bare (100) face of TiC vs. amorphous SiO₂ with 4.1 OH per nm², initial uptake of MoCl5 after the inhibitor (dimethylamino)trimethylsilane (100 Pa; a full layer wherever it stays), precursor at 10 Pa
functional: transition-state theory on r2SCAN+rVV10 (no better than guessing on published processes)
remark: this method missed its lab check on sticking probabilities; first steps on ideal surfaces, not a film's selectivity; one patch of a glass that a learned potential made; the slab has a lower form; this approach missed its lab check on selectivity
log10 of the uptake rate on TiC(100) over that on SiO₂ at 250 °C: 16.2